{"formula": "monoclinic zirconia", "case": "lanthanum on the zirconium site adjacent to niobium on the zirconium site, charge +1, spin 1/2, about C1 symmetry, nucleus: Zr with 7 O at 2.03 to 2.51 Å, 2.51 Å from the atom with the most spin", "xc": "DFT-HSE06", "remark": "a lower, rearranged state exists; the isotropic part is numerically unsure by about 3 MHz; the isotropic part lacks core polarization", "isotropic ⁹¹Zr hyperfine coupling a [MHz]": 14.0}
{"formula": "ordered Hf0.5Zr0.5O2", "sg": "Pc, #7", "case": "silicon on the hafnium site adjacent to interstitial oxygen, polar orthorhombic phase, Hf and Zr in alternate (001) planes, charge +1, spin 1/2, about C1 symmetry, nucleus: Zr with 7 O at 2.03 to 2.31 Å, 2.91 Å from the atom with the most spin", "xc": "r²SCAN on HSE06 geometries", "remark": "this charge is never the stable one; the isotropic part is numerically unsure by about 3 MHz; the isotropic part lacks core polarization; in a test radical the isotropic part was over 25% off the all-electron value", "isotropic ⁹¹Zr hyperfine coupling a [MHz]": -1.62}